DFT results

With RPBE on rescaled r²SCAN geometries, we obtain for an unsupported nanowire of diameter 0.94 nm with its axis along [110], made of Al-Ti compound Al₃Ti (space group No. 139) (tI8 D0₂₂ lattice, 24 atoms per period along the axis, as Al₁₈Ti₆) (remark: not checked against measurements) an E − E_bulk per atom at 0 K of 0.669 eV per atom and a (E − E_bulk)/A at 0 K (A the nominal surface area) of 1.57 J m⁻².